DFT results

1. reaction Rh(C2H4)2(acac)* + O* → Rh(C2H4)2* + CH3C(O)2CHC(CH3)O* on Rh(211), acac: acetylacetonate: harmonic transition-state theory on optB88-vdW//rev-vdW-DF2 (remark: the same calculation in rev-vdW-DF2 missed its lab check on barriers; a pose with a barely broken bond is lower; only an estimate, as no saddle converged) log10 of the backward rate constant in s⁻¹ (300 °C, per site at unit coverages) 3.8
2. In5Hf2 (P4/mbm), at the r2SCAN equilibrium geometry: LAK + Boltzmann transport with a constant mean free path (remark: not checked against measurements) transverse orbital magnetoresistance Δρ/ρ (averaged over three axes, with field times mean free path at 100 T nm) 3.6 %, transverse orbital magnetoresistance Δρ/ρ (averaged over three axes, with field times mean free path at 1000 T nm) 78 %, longitudinal orbital magnetoresistance Δρ/ρ (averaged over three axes, with field times mean free path at 100 T nm) 2.6 %, longitudinal orbital magnetoresistance Δρ/ρ (averaged over three axes, with field times mean free path at 1000 T nm) 40 %
3. the gas-phase reaction P(OH)2 → P(OH) + OH: a collision-limit estimate on CCSD(T)//PBE0-D3(BJ) (remark: not checked against measurements) log10 of an upper bound on the high-pressure rate constant in s⁻¹ (200 °C) -26.2, log10 of an upper bound on the high-pressure rate constant in s⁻¹ (300 °C) -18.7, log10 of an upper bound on the high-pressure rate constant in s⁻¹ (400 °C) -13.4
4. a-SiO2 with a surface OH coverage of 4.1 per nm², reaction [CO2]H* + RuO4 → [CO2]ORuO2(OH)* at a full inhibitor layer of HCOOH (bound by HCOOH + OH* → CHO2* + H2O; 4.1 per nm²), less one molecule per cell,, 1.45 nm² slab cell, gas phase at 10 Pa: transition-state theory on rev-vdW-DF2//r2SCAN+rVV10 (remark: not checked against measurements; one patch of a glass that a learned potential made; the reference layer relaxed to a lower form; the slab has a lower form; with estimated vibrations) log10 of the net rate per site in s⁻¹, ignoring competing reactions (150 °C) -2.6, log10 of the net rate per site in s⁻¹, ignoring competing reactions (250 °C) -2.0, log10 of the net rate per site in s⁻¹, ignoring competing reactions (350 °C) -2.0
5. monoclinic HfO2 (P21/c), Mo on Hf's site, net spin 1 μB at charge +1 and 2 μB at charge 0: DFT-HSE06 (remark: the host also self-traps holes; such energies were too low in their lab check) vertical emission energy if radiative (hole capture at charge 0) 1.63 eV, vertical photoionization energy (hole release from charge +1) 3.66 eV
6. 4H-SiC (P63mc), As on Si's site next to a vacancy of C, 4H polytype, charge +2, spin 1/2, on the hexagonal site of C and the hexagonal site of Si, about C3v symmetry, nucleus: Si with 4 C at 1.87 to 1.90 Å, 3.15 Å from the atom with the most spin, mean of 3 alike: DFT-HSE06 (remark: the isotropic part lacks core polarization) principal ²⁹Si hyperfine value (smallest in size) -8.67 MHz, principal ²⁹Si hyperfine value (middle in size) -8.99 MHz, principal ²⁹Si hyperfine value (largest in size) -14.6 MHz
7. gaseous GaMe2Ph, name: dimethyl(phenyl)gallium: r2SCAN-D4//ωB97X-D3(BJ) (remark: not checked against measurements) adiabatic ionization energy 8.17 eV, adiabatic electron affinity 0.25 eV, anion vertical detachment energy 0.98 eV
8. CH3C(CH3)NC(CH3)NC(CH2)CH2/Cu(111): rev-vdW-DF2 (remark: this method missed its lab check) formation energy (against CH4(g), NH3(g) and H2(g)) 8.35 eV
9. 2×1-reconstructed Si(100) surface with each dimer atom capped by a single hydrogen atom, reaction Si-H* + Si2Cl6 → Si-Cl* + SiH(SiCl3)Cl2 (ligand's swap with surface hydrogen; SiCl3 = trichlorosilyl), 1.18 nm² supercell: transition-state theory on HSE06-D3(BJ)//r2SCAN+rVV10 (remark: not checked against measurements) log10 of the rate constant of crossing the barrier in s⁻¹ (from the adsorbed state, 300 °C) -0.5, log10 of the rate constant of crossing the barrier in s⁻¹ (from the adsorbed state, 400 °C) 1.4
10. Al2Cu (I4/mcm), random substitution of aluminum by copper, concentration 18% on the aluminum sublattice, 11.9 per 100 sites overall: LDA on PBEsol geometries (remark: the lattice partly rebuilt itself on relaxing; a cell changed shape, which a film might not allow) density of states at the Fermi level 0.33 states/(eV atom)
11. gas-phase reaction ReF6 + NH3 → ReF5(NH2) + HF: transition-state theory on PBE0-D3(BJ) (remark: not checked against measurements; spin-orbit coupling is treated only roughly; the barrier from the reactants' complex may be much higher) log10 of the rate per molecule in s⁻¹ under 100 Pa of the co-reactant (200 °C) -4.8, log10 of the rate per molecule in s⁻¹ under 100 Pa of the co-reactant (300 °C) -3.5, log10 of the rate per molecule in s⁻¹ under 100 Pa of the co-reactant (400 °C) -2.7
12. Mo (Im-3m), Co impurity on the (110) surface, on unreconstructed stepped (5 4 -1) with 11.5 Å terraces and step edges parallel to [1-11], one Co every 8.1 Å along the step direction: r2SCAN+rVV10 on rescaled PBEsol geometries (remark: not checked against measurements; a single point with large forces left, so relaxing it would change the energy; relaxed with another moment than this method's) binding energy to the step (from its best terrace site to its best step site, positive if it gathers at steps) 0.26 eV, change in the step energy per length (on moving the Co from the terrace to the step) -31 meV/Å, log10 of the ratio of its best step site's occupancy to its best terrace site's (dilute Boltzmann estimate at 25 °C) 4.3, log10 of the ratio of its best step site's occupancy to its best terrace site's (dilute Boltzmann estimate at 200 °C) 2.7, log10 of the ratio of its best step site's occupancy to its best terrace site's (dilute Boltzmann estimate at 400 °C) 1.9
13. elementary step CoH* → Co* + H* on the (110) surface of CoAl with mixed Al/Co termination: rev-vdW-DF2 (remark: this method missed its lab check) activation barrier from the adsorbed reactant 0.03 eV
14. amorphous indium-zinc oxide (1:1 In:Zn), O atom (bonded to 4 Zn; to 1 In and 3 Zn without the defect; 2.85 Å from the defect) at interstitial H (charge -1; as a hydroxyl; nearest metals Zn at 2.4 Å, Zn at 2.6 Å, Zn at 2.7 Å, Zn at 2.7 Å and Zn at 2.9 Å): DFT-r2SCAN (remark: such values missed their lab check; a learned potential made the glass; it may ionize in a larger cell; metals trap two of the electrons, and in HSE06 such forms are almost never as stable as charge +1; includes a lasting rearrangement of the glass) quadrupole coupling C_Q of ¹⁷O 1.91 MHz, field-gradient asymmetry η 0.81
15. slab model of the antipolar orthorhombic Pbca ZrO2 (001) surface (free-standing, 8 cation layers), indices based on a 10.1 × 5.3 × 5.1 Å unit cell, bare surfaces: r2SCAN+rVV10 (remark: the same calculation in HSE06 missed its lab check; the k-mesh can miss a band edge) ionisation energy (from the bulk band edge, mean of both faces) 7.21 eV
16. diamond (C), (H(i)–N(C)) defect complex, lowest-energy configuration for each charge state: DD-r2SCAN transition level above valence band (+1/0) 0.99 eV, pressure coefficient of the transition level's height above the valence band (+1/0) 1 meV/GPa, pressure coefficient of the transition level's depth below the conduction band (+1/0) 5 meV/GPa
17. Ir (Fm-3m), vacancy-mediated copper diffusion, substituting for Ir, as a complex with a vacant Ir site: optB86b-vdW on r2SCAN geometries (remark: not checked against measurements) migration barrier (in all three dimensions) 2.26 eV, top of the highest hop in which the guest moves (above the lowest guest-vacancy pair) 0.83 eV, solute-vacancy binding energy (positive if they attract) -0.03 eV
18. gas-phase protolysis RuCp2 + CH3OH → Ru(CH3O)Cp + CpH: transition-state theory with Eckart tunneling on PW6B95-D3(BJ)//ωB97X-D3(BJ) (remark: the same calculation in ωB97M-V missed its lab check on rates) log10 of the rate constant in cm³ molecule⁻¹ s⁻¹ (100 °C, high-pressure limit) -42.6, log10 of the rate constant in cm³ molecule⁻¹ s⁻¹ (200 °C, high-pressure limit) -36.3, log10 of the rate constant in cm³ molecule⁻¹ s⁻¹ (300 °C, high-pressure limit) -32.2, log10 of the rate constant in cm³ molecule⁻¹ s⁻¹ (400 °C, high-pressure limit) -29.4
19. phosphosilicate glass (P/Si molar ratio 0.125, simulated as Si32P4O74), reaction P-O + HF → P-F + H-O of one molecule with one P-O bond, one scissile bond of 1.58 Å selected for a low-lying transition state, with 4 O around the target P and 2 P around the leaving O, whose other bond is at 132° to it: r2SCAN+rVV10 (remark: this method missed its lab check on reaction energies; the glass is a bond-switching model) free energy of reaction (each gas at 1 bar, 25 °C) 0.07 eV, free energy of reaction (each gas at 1 bar, 400 °C) 0.67 eV, free energy of reaction (each gas at 1 bar, 900 °C) 1.44 eV
20. amorphous gallium-zinc oxide (1:1 Ga:Zn), O atom (bonded to 1 Ga and 2 Zn; 3.45 Å from the defect) at an O vacancy (charge +2; the missing O was bonded to 1 Ga and 3 Zn; nearest metals Ga at 2.5 Å, Zn at 2.6 Å, Zn at 2.7 Å, Zn at 2.8 Å and Ga at 3.6 Å): LAK on r2SCAN geometries (remark: such values missed their lab check; a learned potential made the glass; includes a lasting rearrangement of the glass; the sign means little, as η is near 1) quadrupole coupling C_Q of ¹⁷O -3.58 MHz
21. InGaZnO4 in the amorphous state, In atom (bonded to 5 O; to 6 O without the defect; 2.23 Å from the defect) at an O vacancy (charge +2; the missing O was bonded to 2 In and 1 Zn; nearest metals In at 2.2 Å, Ga at 2.4 Å, Zn at 2.7 Å, Ga at 3.0 Å and In at 3.0 Å): LAK on r2SCAN geometries (remark: such values missed their lab check, which had only other elements; a learned potential made the glass) quadrupole coupling C_Q of ¹¹⁵In -201 MHz
22. amorphous Si3N4 film surface with NH2 and NH site densities of 4.3 and 4.3 nm⁻², respectively, reaction C4H7O2* + H2 → nPrCOOH + H* at a full inhibitor layer of butanoic acid (bound by nPrCOOH + NH2* → C4H7O2* + NH3; 4.3 per nm²), 1.16 nm² supercell: r2SCAN+rVV10 (remark: this method missed its lab check on layers' densities and losses; its edge-sharing tetrahedra may be unusually reactive; one patch of a glass that a learned potential made; the slab has a lower form) activation barrier (from the adsorbed state) 1.87 eV, transition-state energy (relative to the separated reactants) 1.78 eV, reaction energy (from the separated reactants to the adsorbed products) 0.40 eV, reaction energy (from the separated reactants to the separated products) 1.23 eV, desorption energy of the gaseous product 0.83 eV
23. clean TiN(100) surface, benzaldehyde adsorbed, 1.16 nm² slab cell, gas phase at 10 Pa: transition-state theory on optB88-vdW//r2SCAN+rVV10 (remark: not checked against measurements) log10 of the equilibrium fractional coverage by the intact molecule, ignoring reactions (250 °C) 0.0
24. gaseous [Pb(NH2)2]2: PBE0-D3(BJ) dipole moment 2.34 D, HOMO energy -5.88 eV, theoretical HOMO-LUMO gap 4.90 eV, zero-point energy 268.1 kJ/mol, standard entropy at 298 K 450 J/(mol K), harmonic wavenumber of the strongest infrared band 371 cm-1